Computed values

[r2SCAN, with a core hole] C2 Gd1 O4 Ti4 in P2/m, element: O: site-averaged oxygen 1s XPS binding energy calculated with a core hole = 530.63 eV, span of 1s XPS binding energies over all oxygen sites = 0.55 eV